Simulation summary

r2SCAN run on Ta2TiCo9 in P-3m1, no. 164 finished: calculated density = 11.33 g/cm³, mean nearest-neighbour (NN) spacing = 2.518 angstrom, unit cell dimension a = 5.065 angstrom, lattice constant c = 6.202 angstrom, Ti–neighbour distance averaged over the 12 closest atoms = 2.523 angstrom, Ta–neighbour distance averaged over the 12 closest atoms = 2.537 angstrom